DFT results

w-aluminum nitride, complex of a B-on-Al substitution and a Ge-on-Al substitution, charge 0, spin 1/2, about C1 symmetry, nucleus: Al with 4 N at 1.85 to 1.90 Å, 3.24 Å from the atom with the most spin | PBEsol on HSE06 geometries (remark: this charge is never the stable one) | quadrupole coupling eQVzz/h of ²⁷Al 1.97 MHz | net spin on the atom (in its Voronoi cell) 0.021 electrons
α-Al2O3 (R-3c), C on O's site next to Mg on Al's site, charge -1, spin 1, about C1 symmetry, nucleus: Al with 5 O at 1.85 to 2.00 Å and 1 C at 1.93 Å, 1.93 Å from the atom with the most spin | PBEsol on HSE06 geometries | quadrupole coupling eQVzz/h of ²⁷Al -10.1 MHz | net spin on the atom (in its Voronoi cell) 0.051 electrons